First-principles data

[DFT-HSE06] monoclinic InGaZnO4 (indium gallium zinc oxide) (P2/m, No. 10), Ga–N defect pair (Ga_Zn–N_O), compositionally ordered alloy (remark: Ga_Zn–N_O(+4) may not be converged): net spin moment at charge +4 = 2 μ_B
[DFT-HSE06] β-Ga2O3 (C2/m), In on Ga's site next to interstitial O (remark: the host may rearrange around In_Ga–O_i(+2)): net spin moment at charge +2 = 0 μ_B
[DFT-HSE06] AlN (aluminium nitride), B–Li defect pair (B_Al–Li_Al) (remark: the host may rearrange around B_Al–Li_Al(+2); another spin is within 0.1 eV): net spin moment at charge +2 = 2 μ_B
[DFT-HSE06] anatase titanium(IV) oxide, Mg atom occupying a Ti lattice site (remark: the host may rearrange around Mg_Ti(+2)): net spin moment at charge +2 = 2 μ_B
[DFT-HSE06] 2H-tungsten(IV) sulfide, Re atom occupying a W lattice site (remark: the donor level of Re_W is probably too deep): net spin moment at charge +1 = 0 μ_B, net spin moment at charge 0 = 1 μ_B, net spin moment at charge -1 = 0 μ_B
[DFT-HSE06] 4H-carborundum (P63mc, No. 186), B–vacancy defect pair (B_C–Vac_Si) (remark: B_C–v_Si(-1) can rearrange into a lower defect; B_C–v_Si can rearrange into a lower defect): net spin moment at charge -1 = 2 μ_B
[DFT-HSE06] monoclinic HfZrO4 (hafnium zirconate) (Pc, No. 7), Sr–Y defect pair (Sr_Hf–Y_Hf), compositionally ordered alloy (remark: the host may rearrange around Sr_Hf–Y_Hf(+1)): net spin moment at charge +1 = 2 μ_B
[DFT-HSE06] wurtzite ZnO (P63mc), Al on Zn's site next to Cu on Zn's site: net spin moment at charge +1 = 1 μ_B, net spin moment at charge 0 = 0 μ_B
[DFT-HSE06] HfSiO4 (I41/amd), Ti on Hf's site next to a vacancy of O: net spin moment at charge +2 = 0 μ_B, net spin moment at charge +1 = 1 μ_B, net spin moment at charge 0 = 0 μ_B, net spin moment at charge -1 = 1 μ_B, net spin moment at charge -2 = 2 μ_B
[DFT-HSE06] alpha-quartz silicon(IV) oxide (P3221, No. 154), oxygen–silicon divacancy (Vac_O–Vac_Si) (remark: v_O–v_Si(-2) may not be converged): net spin moment at charge -2 = 0 μ_B
[DFT-HSE06] GaAs (gallium monoarsenide), C–N defect pair (C_As–N_As): net spin moment at charge -1 = 0 μ_B
[DFT-HSE06] baddeleyite-type hafnium dioxide, C–W defect pair (C_O–W_Hf) (remark: the host may rearrange around C_O–W_Hf(+7); C_O–W_Hf(+7) may not be converged; C_O–W_Hf can rearrange into a lower defect): net spin moment at charge +7 = 1 μ_B
[DFT-HSE06] m-zirconium oxide, Ge–F defect pair (Ge_Zr–F_i) (remark: Ge_Zr–F_i can rearrange into a lower defect): net spin moment at charge 0 = 1 μ_B, net spin moment at charge -1 = 0 μ_B, net spin moment at charge -3 = 0 μ_B
[DFT-HSE06] fluorite calcium difluoride, La–O defect pair (La_Ca–O_F) (remark: the host may rearrange around La_Ca–O_F(-2)): net spin moment at charge -2 = 0 μ_B
[DFT-HSE06] Si (elemental silicon), Zn–Si defect pair (Zn_Si–Si_i) (remark: Zn_Si–Si_i(+1) has rearranged away from the named sites): net spin moment at charge +1 = 1 μ_B
[DFT-HSE06] cubic yttrium(III) oxide, Zr–vacancy defect pair (Zr_Y–Vac_Y): net spin moment at charge -2 = 0 μ_B